Calculated properties

Lu₂O₄Sr (Fd3̄m, cubic), at 600 kelvin; r²SCAN; third-order force as a percentage of the second-order force for classical thermal displacements 22; % of heat-carrying phonon scattering from 4ph processes 7; percentage contribution of tunneling to thermal conductivity 9